{"compound": "Ba2HgZnS4", "space_group": "P21", "method": "r2SCAN", "crystallographic density Dx [g/cm3]": 5.26, "formation energy ΔEcp relative to the most competing phases [meV/atom]": 43, "E_coh per atom [eV per atom]": 3.74}